Formula & Symmetry & Case & Method & Remark & Result \\
\hline
Al5N3As2 & Cm & - & DFT (r2SCAN) & - & near-Fermi-level density of states (DOS, window half-width ≈ 0.2 eV) 0.027 states/eV per atom \\
Y$_{2}$HfN & Immm & fixed Sc$_{2}$HfN cell & DFT-PBEsol & - & near-Fermi-level density of states (DOS, window half-width ≈ 0.2 eV) 0.927 states/eV per atom; Fermi velocity averaged over the Fermi surface 3.330 10⁵ m/s \\
Sc$_{2}$Ni$_{2}$Ge & Immm & - & DFT (LDA) & - & near-Fermi-level density of states (DOS, window half-width ≈ 0.2 eV) 0.711 states/eV per atom \\
AuAs & Cmcm & - & DFT (r2SCAN) & - & near-Fermi-level density of states (DOS, window half-width ≈ 0.2 eV) 0.338 states/eV per atom; Fermi velocity averaged over the Fermi surface 6.783 10⁵ m/s; Drude plasma energy ħω_p averaged over directions 5.183 eV; direction-averaged ρλ 16.40 10⁻¹⁶ Ω m² \\
CaSc$_{2}$Pd$_{3}$ & P4/mmm & fixed CaSc$_{2}$Ni$_{3}$ cell & DFT (LDA) & - & near-Fermi-level density of states (DOS, window half-width ≈ 0.2 eV) 0.534 states/eV per atom \\
PdCu$_{2}$Al & P4/mmm & - & vdW-DF3-opt1 & - & near-Fermi-level density of states (DOS, window half-width ≈ 0.2 eV) 0.394 states/eV per atom; Fermi velocity averaged over the Fermi surface 6.658 10⁵ m/s \\
ordered CaGa$_{0.5}$Al$_{0.5}$ & R3m & - & r2SCAN-L & - & near-Fermi-level density of states (DOS, window half-width ≈ 0.2 eV) 0.588 states/eV per atom; Fermi velocity averaged over the Fermi surface 3.815 10⁵ m/s \\
Zr$_{2}$AgAuZn$_{2}$ & P-6m2 & - & hybrid DFT (HSE06) & - & near-Fermi-level density of states (DOS, window half-width ≈ 0.2 eV) 0.545 states/eV per atom \\
TaNb$_{3}$V$_{2}$C$_{3}$ & P3m1 & - & OFR2 & - & near-Fermi-level density of states (DOS, window half-width ≈ 0.2 eV) 0.430 states/eV per atom \\
LuMn$_{2}$Sb$_{2}$ & P-3m1 & - & DFT (r2SCAN) & - & near-Fermi-level density of states (DOS, window half-width ≈ 0.2 eV) 0.557 states/eV per atom; shear modulus (VRH average) 28.67 GPa; E$_{Hill}$ 74.87 GPa; highest spin moment of any atom 4.051 μB; Poisson's ratio (Hill) 0.306; polycrystalline longitudinal sound velocity 3.746 km/s \\
Zn$_{2}$Cu & P4/nmm & - & OFR2 & - & near-Fermi-level density of states (DOS, window half-width ≈ 0.2 eV) 0.215 states/eV per atom \\
CuAu$_{2}$In & P4/mmm & - & HSEsol & - & near-Fermi-level density of states (DOS, window half-width ≈ 0.2 eV) 0.237 states/eV per atom; Fermi velocity averaged over the Fermi surface 13.79 10⁵ m/s \\
Y$_{2}$RhSi$_{2}$ & P4/mbm & - & AM05 & - & near-Fermi-level density of states (DOS, window half-width ≈ 0.2 eV) 0.503 states/eV per atom \\
LaCuC2 & Amm2 & - & DFT (LDA) & - & near-Fermi-level density of states (DOS, window half-width ≈ 0.2 eV) 0.278 states/eV per atom; Fermi velocity averaged over the Fermi surface 4.225 10⁵ m/s \\
MnPdNi$_{2}$ & P4/mmm & - & hybrid DFT (HSE06) & doubtful: it relaxed to a cell whose proportions differ from the given one's by over 8% & near-Fermi-level density of states (DOS, window half-width ≈ 0.2 eV) 0.301 states/eV per atom; electron spin polarization in an energy window around E$_{F}$ -9.92 %; highest spin moment of any atom 4.250 μB \\
Hf$_{3}$Si$_{2}$ & P4/mbm & - & DFT-PBEsol & - & near-Fermi-level density of states (DOS, window half-width ≈ 0.2 eV) 0.708 states/eV per atom \\
BaSrCa$_{2}$Pt & P4/mmm & - & hybrid DFT (HSE06) & - & near-Fermi-level density of states (DOS, window half-width ≈ 0.2 eV) 0.585 states/eV per atom \\
SrAg$_{2}$GaGe & I4mm & - & DFT (r2SCAN) & - & near-Fermi-level density of states (DOS, window half-width ≈ 0.2 eV) 0.368 states/eV per atom; Drude plasma energy ħω_p averaged over directions 5.508 eV; Drude plasma frequency for light polarized in the basal plane 4.687 eV; Drude plasma energy ħω_p along the c axis 6.860 eV; direction-averaged ρλ 14.42 10⁻¹⁶ Ω m²; ρ$_{0λ}$ within the basal plane 17.91 10⁻¹⁶ Ω m² \\
B$_{3}$N$_{2}$As & P3m1 & at 4 gigapascals & HISS & - & near-Fermi-level density of states (DOS, window half-width ≈ 0.2 eV) 0.040 states/eV per atom \\
B19 TiPd & Pmma & +1.2% biaxial strain in the (100) plane & BEEF-vdW & - & near-Fermi-level density of states (DOS, window half-width ≈ 0.2 eV) 1.350 states/eV per atom; Fermi velocity averaged over the Fermi surface 2.633 10⁵ m/s; E$_{strained}$ − E$_{unstrained}$ 2.753 meV atom⁻¹; average in-plane stress (σ$_{xx}$ + σ$_{yy}$)/2 (tensile > 0) 2.540 GPa \\
PdPtH6 & R-3 & -1.6% biaxial strain in the (10-10) plane & r2SCAN+SOC & - & near-Fermi-level density of states (DOS, window half-width ≈ 0.2 eV) 0.129 states/eV per atom; E$_{strained}$ − E$_{unstrained}$ 1.061 meV atom⁻¹; average in-plane stress (σ$_{xx}$ + σ$_{yy}$)/2 (tensile > 0) -1.248 GPa \\
TiPt$_{2}$Ni & P4/mmm & - & DFT (LDA) & - & near-Fermi-level density of states (DOS, window half-width ≈ 0.2 eV) 0.334 states/eV per atom; Fermi velocity averaged over the Fermi surface 2.716 10⁵ m/s \\
PtAg3 & Pm-3m & +2% biaxial strain in the (111) plane, other dimensions held & DFT (r2SCAN) & - & near-Fermi-level density of states (DOS, window half-width ≈ 0.2 eV) 0.280 states/eV per atom; Fermi velocity averaged over the Fermi surface 10.04 10⁵ m/s; E$_{strained}$ − E$_{unstrained}$ 11.79 meV atom⁻¹; average in-plane stress (σ$_{xx}$ + σ$_{yy}$)/2 (tensile > 0) 5.354 GPa \\
HfZrCoNi & Amm2 & - & DFT-PBEsol & - & near-Fermi-level density of states (DOS, window half-width ≈ 0.2 eV) 0.790 states/eV per atom; Fermi velocity averaged over the Fermi surface 3.054 10⁵ m/s; shear modulus (VRH average) 38.82 GPa; E$_{Hill}$ 107.8 GPa; Poisson's ratio (Hill) 0.389; polycrystalline longitudinal sound velocity 4.561 km/s \\
ordered Hf$_{0.5}$Ti$_{0.5}$Ni$_{3}$ & P-6m2 & - & DFT-PBEsol & doubtful: the average over energy may be far from the value at the Fermi level itself, and can even change the other way & near-Fermi-level density of states (DOS, window half-width ≈ 0.2 eV) 0.301 states/eV per atom \\
WCu$_{2}$Ni & I4/mmm & - & SCAN & - & near-Fermi-level density of states (DOS, window half-width ≈ 0.2 eV) 0.588 states/eV per atom; Fermi velocity averaged over the Fermi surface 2.977 10⁵ m/s \\
Ta3VW4 & Cmmm & - & OFR2 & - & near-Fermi-level density of states (DOS, window half-width ≈ 0.2 eV) 0.828 states/eV per atom \\
MgHf2C & P63/mmc & - & sX-LDA & - & near-Fermi-level density of states (DOS, window half-width ≈ 0.2 eV) 0.540 states/eV per atom \\
TiRu$_{2}$NiAl$_{2}$ & Cmmm & - & r2SCAN+rVV10 & - & near-Fermi-level density of states (DOS, window half-width ≈ 0.2 eV) 0.208 states/eV per atom \\
HfSnS$_{2}$Se$_{2}$ & C2/m & - & rev-vdW-DF2 & - & near-Fermi-level density of states (DOS, window half-width ≈ 0.2 eV) 0.201 states/eV per atom \\
Pd$_{2}$In$_{3}$ & P-3m1 & -2.4% (0001) biaxial strain & DFT-PBEsol & - & near-Fermi-level density of states (DOS, window half-width ≈ 0.2 eV) 0.271 states/eV per atom \\
alpha-ThSi2-type LaGe2 & I41/amd & +1% uniaxial strain along [001] & MS2 & doubtful & near-Fermi-level density of states (DOS, window half-width ≈ 0.2 eV) 0.357 states/eV per atom \\